{"compound": "β-GaS", "method": "r2SCAN+rVV10", "lowest optical phonon frequency at Γ [1/cm]": 22, "highest optical phonon frequency for q → 0 including the nonanalytic term [1/cm]": 366, "cross-plane static permittivity εs": 5.40}
{"compound": "Ta2Te2Se", "space_group": "P2_1/m, no. 11", "method": "DFT-PBEsol", "Allen–Dynes log-average phonon frequency (SOC included) [meV]": 9.4, "clean-limit London penetration depth with spin-orbit coupling [nm]": 126, "superconducting coherence length in the clean limit, including spin-orbit coupling [nm]": 490, "twice the first moment of the Eliashberg function α²F(ω) with SOC [meV²]": 78}
{"compound": "Ba3SeO6", "space_group": "C2/m, no. 12", "method": "HSEsol", "remark": "without LO-TO splitting", "highest-frequency Γ mode without LO–TO splitting [1/cm]": 745}
{"compound": "YSiH", "space_group": "Cmcm, no. 63", "system": "(130) slab", "method": "DFT (r2SCAN)", "electron work function [eV]": 3.80}
{"compound": "MnFe6Sn", "space_group": "Cmmm, no. 65", "system": "(001) slab", "method": "DFT (r2SCAN)", "surface energy per unit area [J/m2]": 1.61}
{"compound": "Au2HfIn", "space_group": "Fm-3m", "system": "(211) surface", "method": "DFT (r2SCAN)", "electron work function [eV]": 4.25}
{"compound": "Ce3Pt3Sb4", "space_group": "I-43d, no. 220", "method": "DFT (r2SCAN)", "cell volume per atom [Å3/atom]": 23.8}
{"compound": "Ba3AgCd2In", "space_group": "Cmcm", "method": "DFT (r2SCAN)", "net magnetization [μB per atom]": 0.00}
{"compound": "SrLaTe2", "space_group": "P-3m1", "method": "r2SCAN+rVV10", "elastic shear modulus [GPa]": 24, "Young's modulus [GPa]": 62}
{"compound": "ordered AgIn0.5Ga0.5S2", "space_group": "I-4, no. 82", "method": "hybrid DFT (HSE06)", "aa component of the lattice thermal conductivity tensor at room temperature (phonon Boltzmann equation, DFT-HSE06) [W/mK]": 1.42, "lattice contribution to the thermal conductivity along b at room temperature (Boltzmann transport, HSE06 hybrid functional) [W/mK]": 1.42, "lattice part of the thermal conductivity parallel to c at room temperature (Boltzmann transport theory, HSE06 hybrid DFT) [W/mK]": 1.31, "phonon mean free path at which the normalized cumulative κL reaches 0.5 (BTE with HSE06, T = 300 K) [nm]": 53.9, "mean lattice contribution to the thermal conductivity at room temperature with all elements monoisotopic (Boltzmann equation, HSE06) [W/mK]": 1.39, "four-phonon scattering rate normalized to the total rate for heat-carrying phonons at room temperature (BTE at the HSE06 level) [%]": 29.0}
{"compound": "Cd4BeS5", "space_group": "I-4", "method": "r2SCAN+rVV10", "maximum directional lattice thermal conductivity at room temperature from the Boltzmann transport equation with r2SCAN [W/mK]": 5.88}
{"compound": "pyrite-type MgSe2", "method": "perturbation theory (r2SCAN)", "ε∞ (AMSET input)": 6.5}